Simulation summary

crystal	space group	theory	elastic shear modulus [GPa]	Young's modulus of elasticity [GPa]
Zr₂CuSb₃	#115	r²SCAN+rVV10	50	128